Calculated properties

| Formula | Symmetry | System | Theory | Result |
|---|---|---|---|---|
| tetragonal InTlTe₂ | - | at 300 K | r²SCAN+rVV10 | median heat-carrier MFP 3.8 nm; median speed of heat-carrying phonons 1.2 km/s; median relaxation time τ of the heat carriers 3.3 ps |
| La2FeGeO6 | P-1 | at 300 K | r²SCAN+U | cutoff frequency for 50% of the phonon heat transport 76 cm^-1; cutoff frequency for 90% of the phonon heat transport 463 cm^-1 |
| Mg₂AsN₃ | Cmc2₁ | free holes | HSE06 with spin–orbit coupling | thermoelectric power at 600 K and a carrier density of 1e+18 cm⁻³ 741 μV K⁻¹; thermoelectric power at 600 K and a carrier density of 1e+19 cm⁻³ 543 μV K⁻¹; thermoelectric power at 600 K and a carrier density of 1e+20 cm⁻³ 347 μV K⁻¹; thermoelectric power at 600 K and a carrier density of 1e+21 cm⁻³ 171 μV K⁻¹ |
| Cu2FeInS4 | I-42m | at 300 K | DFT (r2SCAN) | cutoff frequency for 50% of the phonon heat transport 40 cm^-1; cutoff frequency for 90% of the phonon heat transport 66 cm^-1 |